Computed values

Calculations on *Si2H6 → *SiH3SiH2 + *H on Rh(211) predosed with chlorine to 5.6 atoms nm⁻² (surface cell area 1.07 nm²) with harmonic transition-state theory on r²SCAN+rVV10//rev-vdW-DF2 (remark: the same calculation in rev-vdW-DF2 missed its lab check on clean surfaces' barriers; an adsorbed state may be short-lived; only a state on top of the layer, and a chemisorbed one may have been missed; it may split as it lands; the saddle has no imaginary mode on a rigid slab; the saddle is mainly another motion than the bond's breaking; the slab's lower magnetic state isn't used) yield a decadic logarithm of the forward rate coefficient in s⁻¹ at 200 °C of 11.1, a decadic logarithm of the forward rate coefficient in s⁻¹ at 300 °C of 11.2 and a decadic logarithm of the forward rate coefficient in s⁻¹ at 400 °C of 11.3.
Calculations on the reaction Ir(EtCp)(cod)* → Ir(cyclo[C(CHCH3)CHCHCHCH])(cod)* + H* on Ir(211) precovered with 1.1 (EtCp) per nm² (1.82 nm² cell, cod: 1,5-cyclooctadiene) with harmonic transition-state theory on r²SCAN+rVV10//rev-vdW-DF2 (remark: the same calculation in rev-vdW-DF2 missed its lab check on clean surfaces' barriers; the layer rearranges into a higher form than its reference, and a lower one may exist; an adsorbate's ring lies on the surface, and has nearly left its metal; the search may have missed a lower arrangement of the layer; may be too fast, as any rise to the separated fragments isn't counted) yield a decadic logarithm of the forward rate coefficient in s⁻¹ at 200 °C of 6.4, a decadic logarithm of the forward rate coefficient in s⁻¹ at 300 °C of 7.5 and a decadic logarithm of the forward rate coefficient in s⁻¹ at 400 °C of 8.4.
With harmonic transition-state theory on r²SCAN+rVV10//rev-vdW-DF2, we obtain for the surface reaction N2H4(ads) → 2 NH2(ads) on Ru(0001) with CH2CHCHCH2 preadsorbed at a coverage of 2.0 nm⁻² (surface cell area 1.02 nm²) (remark: the same calculation in rev-vdW-DF2 missed its lab check on clean surfaces' barriers) a decadic logarithm of the forward rate coefficient in s⁻¹ at 200 °C of 8.8, a decadic logarithm of the forward rate coefficient in s⁻¹ at 300 °C of 9.6, a decadic logarithm of the forward rate coefficient in s⁻¹ at 400 °C of 10.1 and a log10 of the reverse rate constant in s⁻¹ at 300 °C, per site at unit coverages of -9.2.